DFT results

parallel bilayer of SnS2 on H-MoTe2 sliding from AbA BcA to AbA CaB stacking, stacking sequence read from the bottom up, capital letters denote anions, lattice-matched by strain / HSE06-D3(BJ) on r2SCAN+rVV10 geometries (remark: not checked against measurements) / change in the electrostatic potential step (vacuum above minus below) 152.5 mV / switchable 2D polarization (half the magnitude of the change in the vertical dipole per area) 0.675 pC/m
a bilayer of H-MoSTe (Te-Mo-S from the bottom) on WSe2 sliding from AbA BcB to AbA CaC stacking, sites lettered from the bottom, anions in capitals, strained to a common lattice / HSE06-D3(BJ) on r2SCAN+rVV10 geometries (remark: not checked against measurements) / change in the electrostatic potential step (vacuum above minus below) 65.0 mV / switchable 2D polarization (half the magnitude of the change in the vertical dipole per area) 0.288 pC/m
parallel two-layer InSe with the top layer sliding from BccB to CaaC over an AbbA bottom layer, at 0.5 GPa vertical pressure, sites listed from the bottom up, capitals for anions / HSE06-D3(BJ) on r2SCAN+rVV10 geometries (remark: not checked against measurements) / change in the electrostatic potential step (vacuum above minus below) 1.3 mV / switchable 2D polarization (half the magnitude of the change in the vertical dipole per area) 0.006 pC/m
parallel-stacked bilayer MoSe2 along the AbA BcB → AbA CaC sliding path, in-plane lattice strained -1% along both axes, site letters run upward, cations lowercase and anions uppercase / HSE06-D3(BJ) on r2SCAN+rVV10 geometries (remark: not checked against measurements) / change in the electrostatic potential step (vacuum above minus below) 87.5 mV / switchable 2D polarization (half the magnitude of the change in the vertical dipole per area) 0.388 pC/m
parallel-stacked bilayer WSe2 along the AbA BcB → AbA CaC sliding path, at 0.5 GPa vertical pressure, sites listed from the bottom up, capitals for anions / HSE06-D3(BJ) on r2SCAN+rVV10 geometries (remark: not checked against measurements) / change in the electrostatic potential step (vacuum above minus below) 102.9 mV / switchable 2D polarization (half the magnitude of the change in the vertical dipole per area) 0.455 pC/m
antiparallel BL PtSe2 in the AbC AcB → AbC BaC sliding transition, in-plane lattice strained -2% along both axes, site letters run upward, cations lowercase and anions uppercase / HSE06-D3(BJ) on r2SCAN+rVV10 geometries (remark: not checked against measurements) / change in the electrostatic potential step (vacuum above minus below) -151.5 mV / switchable 2D polarization (half the magnitude of the change in the vertical dipole per area) 0.671 pC/m
parallel-stacked bilayer MoS2 along the AbA BcB → AbA CaC sliding path, in-plane lattice strained -2% along both axes, site letters run upward, cations lowercase and anions uppercase / HSE06-D3(BJ) on r2SCAN+rVV10 geometries (remark: not checked against measurements) / change in the electrostatic potential step (vacuum above minus below) 88.3 mV / switchable 2D polarization (half the magnitude of the change in the vertical dipole per area) 0.391 pC/m